When tetragonal MnOsTaV (I4/mmm) is calculated with MS-PBEl (remark: doubtful: it includes the strain energy of another functional's geometry), the mixing energy relative to Ta$_{2}$MnOs and V$_{2}$MnOs in the P4/mmm structure is 33.71 meV per atom. When tetragonal Mn$_{2}$Os$_{2}$Ta$_{3}$V (I4mm) is calculated with MS-PBEl (remark: doubtful: it includes the strain energy of another functional's geometry), the mixing energy relative to Ta$_{2}$MnOs and V$_{2}$MnOs in the P4/mmm structure is 22.43 meV per atom.